DFT results

formula; symmetry; method; remark; result
CsRbTlSb; Imm2; r2SCAN; -; "Voigt–Reuss–Hill shear modulus 6.44 GPa; polycrystalline Young's modulus (Hill) 16.67 GPa; Poisson's ratio νH in the Hill approximation 0.294; longitudinal acoustic velocity (polycrystalline average) 2.071 km/s; transverse elastic wave velocity in the polycrystal 1.119 km/s"
Cs2CaZn2Se2S2; C2/m; PBE0; -; "Voigt–Reuss–Hill shear modulus 16.70 GPa; polycrystalline Young's modulus (Hill) 41.31 GPa; highest phonon frequency at q = 0 for the cell used in the calculation 260.5 cm-1; Poisson's ratio νH in the Hill approximation 0.237; longitudinal acoustic velocity (polycrystalline average) 3.373 km/s; transverse elastic wave velocity in the polycrystal 1.980 km/s"
SnGeSiO6; P312; MACE-MPA-0 (machine-learned potential); -; "Voigt–Reuss–Hill shear modulus 124.7 GPa; polycrystalline Young's modulus (Hill) 312.7 GPa; elastic stiffness coefficient c11 414.6 GPa; elastic stiffness coefficient c12 144.8 GPa; elastic stiffness coefficient c13 124.9 GPa; elastic stiffness coefficient c33 310.6 GPa"
Ti5ZnSb2; I4/mcm; PET-OMAD-S (machine-learned potential); -; "Voigt–Reuss–Hill shear modulus 57.32 GPa; polycrystalline Young's modulus (Hill) 148.0 GPa; elastic stiffness coefficient c11 224.3 GPa; elastic stiffness coefficient c12 86.09 GPa; elastic stiffness coefficient c13 66.15 GPa; elastic stiffness coefficient c33 185.3 GPa"
YBO2Se; Cmc2_1; PBEsol; -; "Voigt–Reuss–Hill shear modulus 18.04 GPa; polycrystalline Young's modulus (Hill) 48.85 GPa; Poisson's ratio νH in the Hill approximation 0.354; longitudinal acoustic velocity (polycrystalline average) 4.668 km/s; transverse elastic wave velocity in the polycrystal 2.219 km/s"
CuHg2BS4; I-4; PBEsol; -; "Voigt–Reuss–Hill shear modulus 29.68 GPa; polycrystalline Young's modulus (Hill) 79.70 GPa; elastic stiffness coefficient c11 115.5 GPa; elastic stiffness coefficient c12 73.76 GPa; elastic stiffness coefficient c13 71.11 GPa"
In2AlGa3Te5Se; Cm; PET-OMAD-S+D3(BJ) (machine-learned potential); -; "Voigt–Reuss–Hill shear modulus 18.37 GPa; polycrystalline Young's modulus (Hill) 46.05 GPa; highest phonon frequency at q = 0 for the cell used in the calculation 346.7 cm-1; ΔH_mix relative to In2Ga4Te5Se (Cm) and In2Al4Te5Se (Cm) 0.686 meV atom⁻¹; Poisson's ratio νH in the Hill approximation 0.254"
Ag2Sn3Se8; C2/m; PBEsol; -; "Voigt–Reuss–Hill shear modulus 13.53 GPa; polycrystalline Young's modulus (Hill) 37.04 GPa; Poisson's ratio νH in the Hill approximation 0.369; longitudinal acoustic velocity (polycrystalline average) 3.272 km/s; transverse elastic wave velocity in the polycrystal 1.490 km/s; Debye temperature from elastic constants 170.5 K"
K2CdGeO4; I-4; SevenNet-0 (machine-learned potential); doubtful: it relaxed to a cell whose proportions differ from the given one's by over 8%; "Voigt–Reuss–Hill shear modulus 14.35 GPa; polycrystalline Young's modulus (Hill) 38.80 GPa; elastic stiffness coefficient c11 95.24 GPa; elastic stiffness coefficient c12 29.09 GPa; elastic stiffness coefficient c13 42.71 GPa; elastic stiffness coefficient c33 37.85 GPa"
Cd6S2Se3Te; P31m; Stillinger-Weber (force field); -; "Voigt–Reuss–Hill shear modulus 31.79 GPa; polycrystalline Young's modulus (Hill) 79.70 GPa; elastic stiffness coefficient c11 98.20 GPa; elastic stiffness coefficient c12 34.01 GPa; elastic stiffness coefficient c13 29.63 GPa; elastic stiffness coefficient c33 102.1 GPa"
Mo3Co3Al2; R32; MACE-MPA-0 (machine-learned potential); -; "Voigt–Reuss–Hill shear modulus 53.00 GPa; polycrystalline Young's modulus (Hill) 146.7 GPa; elastic stiffness coefficient c11 289.2 GPa; elastic stiffness coefficient c12 195.9 GPa; elastic stiffness coefficient c13 161.7 GPa; elastic stiffness coefficient c33 278.9 GPa"
Ba4GeTeBr2; P2/m; r2SCAN; -; "Voigt–Reuss–Hill shear modulus 12.91 GPa; polycrystalline Young's modulus (Hill) 32.41 GPa; Poisson's ratio νH in the Hill approximation 0.255; longitudinal acoustic velocity (polycrystalline average) 2.932 km/s; transverse elastic wave velocity in the polycrystal 1.681 km/s; Debye temperature from elastic constants 160.8 K"